First-principles data

low-density a-InGaZnO₄ model with ρ = 5.24 g·cm⁻³, O atom (neighbours Ga at 1.89 Å (which has 4 O), In at 2.03 Å (4 O), Zn at 2.09 Å (4 O); 2.01 Å from the defect) at an O vacancy (charge 0; the missing O was bonded to 1 In, 2 Ga and 1 Zn; nearest metals Zn at 1.7 Å, Ga at 1.8 Å, Ga at 1.9 Å, In at 2.5 Å and Zn at 3.7 Å)
functional: LAK on r²SCAN geometries
remark: such values missed their lab check; a learned potential made the glass; the sign means little, as η is near 1
C_Q(¹⁷O): 4.77 MHz
electric field gradient asymmetry parameter: 0.96